[GGA-PBEsol] CoNiCuAl3 in Amm2: D(E) averaged from about 0.2 eV below to about 0.2 eV above E_F = 0.441 states/eV per atom
[DFT-LDA] ordered In0.5Al0.5P0.5Sb0.5 in P3m1, Sn_In, site fraction 1/9 (remark: doubtful): D(E) averaged from about 0.4 eV below to about 0.4 eV above E_F = 0.171 states/eV per atom
[PBE0@PBE] Mg2SnBr6, two-dimensional structure: calculated largest eigenvalue gap in the neighborhood of the Fermi level = 4.492 eV, calculated E_gap (HOMO-LUMO) = 4.492 eV
[r²SCAN] NaZnAs in P4/nmm, Pb_Zn, site fraction 1/8: substitution energy = 2.24 eV
[DFT-LDA] Cu2HgSiSe4 in I-4: calculated E_gap (HOMO-LUMO) = 0.086 eV
[GGA-PBE] wurtzite MgTe in P63mc, (10-10) surface, 16.0 Å film: surface formation energy = 0.29 J/m²
[GGA-PBE] (111) Sr2FeH6 surface in Fm-3m, d_slab = 17.2 Å (remark: doubtful): film thickness (nucleus to nucleus) = 14.88 Å, minimum interatomic distance = 1.617 Å
[PBE+D3(BJ)] BiSbNb2Cl16 in C2: mean atomic volume = 28.5 A^3/atom
[PET-OMat-S (machine-learned potential)] MgScAlO4 in R3m, Pb_Al, site fraction 1/4: substitution energy = 7.23 eV
[DFT-LDA] (010) ordered LiTa0.5Nb0.5O3 surface in Amm2, d_slab = 6.6 Å: ionization energy = 7.99 eV
[PBE+D3(BJ)] beta-GaS in P6_3/mmc, two-dimensional structure, layer count 3: mean nearest-neighbor separation = 2.356 Å, separation of the outermost nuclei along the surface normal = 20.19 Å, mean interlayer d-spacing = 7.760 Å
[PET-OMat-S (machine-learned potential)] ordered Sc0.25Al0.75N in P-43m: mean atomic volume = 11.6 A^3/atom